{"compound": "C19H12O2S", "space_group": "No. 2", "method": "r²SCAN+rVV10", "V_zz(S) [×10²¹ V/m²]": 16.0, "η of the EFG at S": 0.59, "modulus of the sulfur nuclear quadrupole coupling e²Qq/h [MHz]": 26.9, "maximum sulfur nuclear quadrupole resonance (NQR) frequency [MHz]": 14.2}